DFT results

According to r²SCAN+rVV10 with HSE06 band edges, I on Se's site in InSbSe in Cm (site 2a at 0.89 0 0.22) (remark: further charges may be stable) has a luminescence band width at 300 K for capture of a hole by the defect with charge -1 of 0.28 eV.
At the r²SCAN with HSE06 band edges level, a Sc antisite on the Li site in LiO2Sc in I4_1/amd, No. 141 (remark: further charges may be stable) shows a charge-state transition level (2+/+) referenced to the VBM of 4.82 eV, a charge-state transition level (2+/+) under the CBM of 0.93 eV, a charge-state transition level (+/0) referenced to the VBM of 5.14 eV and a charge-state transition level (+/0) under the CBM of 0.62 eV.
At the HSE06 hybrid DFT level, a missing B atom in BBaF2GaO3 in P6_3/m, No. 176 shows a charge-state transition level (2+/+) referenced to the VBM of 1.78 eV, a charge-state transition level (2+/+) under the CBM of 5.43 eV, a charge-state transition level (+/-) referenced to the VBM of 3.08 eV, a charge-state transition level (+/-) under the CBM of 4.13 eV, a charge-state transition level (-/3-) referenced to the VBM of 4.27 eV and a charge-state transition level (-/3-) under the CBM of 2.94 eV.
At the r²SCAN+rVV10 with HSE06 band edges level, substitutional Nd on the Zn site in SeTeZn2 in P3m1, No. 156 (crystallographic site 1a located at 0, 0, 0) (remark: 4f levels left out) shows a charge-state transition level (+/0) referenced to the VBM of 1.48 eV and a charge-state transition level (+/0) under the CBM of 0.02 eV.